HSE06 on r²SCAN geometries predicts that a Zn atom (bonded to 4 O at 1.91 to 2.04 Å) in amorphous InGaZnO$_4$ with a low mass density of 5.24 g cm⁻³ (defect-free, melt-quenched sample 5) (remark: such values missed their lab check; a learned potential made the glass) has a QCC C_Q for Zn-67 of 25.4 MHz.